Simulation summary

2H-cuprous aluminate, Sb-on-Cu substitution (Sb_{Cu}), 1 out of 8 by r2SCAN -> unit-cell parameter a 2.838 Å, cell parameter along the c axis 11.61 Å, ⟨dNN⟩ (dopant site, 2-fold coordination) 2.113 Å, ΔV/V (per-atom volumes) 2.260 %
monoclinic gallium sesquisulfide in Cc, As-on-S substitution (As_{S}) (site 1 of 3), 1 out of 24 by HSE06 -> unit-cell parameter a 11.31 Å, cell length b 6.555 Å, cell parameter along the c axis 7.122 Å, ⟨dNN⟩ (dopant site, 3-fold coordination) 2.438 Å, ΔV/V (per-atom volumes) 1.120 %